DFT results

compound & space group & case & theory & size of cubic forces relative to harmonic forces in per cent for classical thermal motion & percentage contribution of four-phonon processes to the scattering of heat-carrying phonons & coherences' conductivity κ$_{C}$ as a percentage of total lattice thermal conductivity \\
\hline
triclinic Sr$_{3}$LaMn$_{2}$W$_{2}$O$_{12}$ & P1, No. 1 & temperature: 300 K & r2SCAN+U & 17 & 7 & 17 \\
monoclinic VAs$_{2}$O$_{7}$ & P2$_{1}$, No. 4 & temperature: 300 K & r2SCAN+U & 15 & 16 & 14 \\
orthorhombic RaAl$_{4}$S$_{7}$ & Pmn2$_{1}$, No. 31 & temperature: 600 K & r²SCAN & 24 & 22 & 35 \\
trigonal Ca$_{3}$Al$_{3}$SbSi$_{2}$O$_{14}$ & P321, No. 150 & temperature: 600 K & r²SCAN & 20 & 28 & 65 \\
trigonal InGeS$_{3}$ & P$\bar{3}$1m, No. 162 & temperature: 600 K & r2SCAN+rVV10 & 24 & 13 & 8 \\
corundum-type chromium sesquioxide & - & temperature: 600 K & r2SCAN+U & 19 & 4 & 2 \\
neodymium ferrite perovskite & - & temperature: 300 K & r2SCAN+U & 14 & 6 & 8 \\
spinel Ho$_{2}$MgSe$_{4}$ & - & temperature: 600 K & r2SCAN+rVV10 & 28 & 19 & 9 \\
tetragonal SrCaFe$_{2}$As$_{2}$F$_{2}$ & P4mm, No. 99 & temperature: 600 K & r²SCAN & 29 & 26 & 9 \\
tetragonal MnInAlSe$_{4}$ & I$\bar{4}$, No. 82 & temperature: 300 K & r2SCAN+rVV10 & 20 & 11 & 1 \\
trigonal MgCO$_{3}$ (magnesium carbonate) & P321, No. 150 & temperature: 300 K & r²SCAN & 12 & 9 & 5 \\
YAlCO & P63mc & at 600 K & r²SCAN & 20 & 6 & 3 \\